DFT results

crystal	space group	system	method	remark	result
Zr-Co-Al compound ZrCo<sub>5</sub>Al<sub>2</sub>	#166	on the lattice of VCo5Al2	GGA-PBEsol	doubtful	near-Fermi-level density of states (DOS, window half-width ≈ 0.2 eV) 1.061 states/eV per atom; spin polarisation of the electronic states near the Fermi level -41.56 %; max. atomic spin moment m<sub>s</sub> 1.522 μ_B
ZnCoO2	Pmmm	-	GGA-PBEsol	-	shear sound speed (polycrystalline) 3.001 km/s; Debye temperature (elastic) 477.0 K